* Si(100)-(2×1), with one OH and one H on each dimer, and every OH on the same side of the row, F atom (in F4S, which has no bond to the surface; bonded to S; accepting an H bond from O; one of 2 alike) of reacted SF6 (split into F4S (with no bond to the surface) and 2 × F (on Si)), coverage 0.85 per nm²: r2SCAN+rVV10 (remark: other products may be lower) d(F–S) 1.77 Å, acceptor···H separation in the H bond accepted from O–H 1.77 Å, perpendicular height above the outermost heavy atom of the adsorbate-free substrate 0.5 Å